DFT results

ordered HgSe0.25Te0.75 in Pmm2, no. 25 / PET-MAD-S 1.6+D3(BJ) (machine-learned potential) / E_f: -0.20 eV per atom
Cd2HgZnTe2SeS in Pmm2 / SevenNet-l3i5 (machine-learned potential) / E_f: -0.44 eV per atom
LaIrIn2 in Cmcm, no. 63 / SCAN (remark: doubtful: it includes the strain energy of another functional's geometry) / E_f: -0.73 eV per atom
SrN3I in P2_1/m, no. 11 / r2SCAN / E_f: -0.74 eV per atom
TaNiCu2 in P4mm, no. 99 / MACE-MPA-0 (machine-learned potential) (remark: doubtful: it relaxed to a cell whose proportions differ from the given one's by over 8%) / E_f: 0.00 eV per atom
SnGe5 in P-4m2, no. 115 / r2SCAN / E_f: 0.04 eV per atom
TiMo2Ir in F-43m, no. 216 / vdW-DF-cx (remark: doubtful: it includes the strain energy of another functional's geometry) / E_f: -0.32 eV per atom
vanadium monohydride in Cccm, no. 66 / RPA@r²SCAN / E_f: -0.16 eV per atom
WPtMo2S8 in P-6m2, no. 187 / r²SCAN+D3(BJ) / E_f: -0.72 eV per atom
Be3ZnSe3Te in Pm / r2SCAN / E_f: -0.73 eV per atom
Ta2NbC2Si in I4mm, no. 107 / PET-MAD-S 1.6 (machine-learned potential) / E_f: -0.40 eV per atom
Ba2CaB2Se5S in P1, no. 1 / SevenNet-l3i5+D3(BJ) (machine-learned potential) / E_f: -1.25 eV per atom
Sc2SnN3 in Immm, no. 71 / BEEF-vdW / E_f: -0.97 eV per atom
Cs4Ag2TaNbSe8 in F222, no. 22 / r2SCAN / E_f: -1.15 eV per atom
Cu2TlAlSe4 in I-42m, no. 121 / PET-OMat-S (machine-learned potential) / E_f: -0.43 eV per atom
CoAg2Cu in P4/mmm / optPBE-vdW / E_f: 0.29 eV per atom
InAlBP3 in Cm / WC / E_f: -0.24 eV per atom
Cu3Ga2 in C2/m / HSE06 (remark: doubtful: it includes the strain energy of another functional's geometry) / E_f: -0.08 eV per atom
Mg2Cd2Se3Te in Pm, no. 6 / SG4 / E_f: -0.76 eV per atom
TiVInC in P63mc / HSE06 / E_f: -0.64 eV per atom
LiLa2AuO2Se2 in P-4m2 / r²SCAN+D3(BJ)-ATM / E_f: -2.43 eV per atom
A15 vanadium-gallium / LDA / E_f: -0.21 eV per atom
Na2BaO2 in P-3m1, no. 164 / RPA@r²SCAN / E_f: -1.97 eV per atom
Ti4CuZn in P4/mmm, no. 123 / LDA (remark: doubtful: it includes the strain energy of another functional's geometry) / E_f: -0.13 eV per atom
TiSi2C3 in Imm2, no. 44 / PBEsol / E_f: -0.10 eV per atom
Ge4SSeTe2 in Pm, no. 6 / r²SCAN+rVV10 / E_f: -0.11 eV per atom
RbScTe2 in R-3m, no. 166 / LDA / E_f: -1.27 eV per atom
SrNbOsGa in F-43m, no. 216 / LAK / E_f: 0.20 eV per atom
Be2Mg2STe3 in Pmm2, no. 25 / PET-MAD-S 1.6 (machine-learned potential) / E_f: -0.84 eV per atom
Sr6S5Se in C2/m, no. 12 / SCAN+rVV10 / E_f: -2.49 eV per atom
Cs2NbOCl5 in I4mm, no. 107 / HSE06 / E_f: -1.99 eV per atom
Ti3Nb2AlRu6 in C2/m, no. 12 / BLYP (remark: doubtful: it includes the strain energy of another functional's geometry) / E_f: -0.61 eV per atom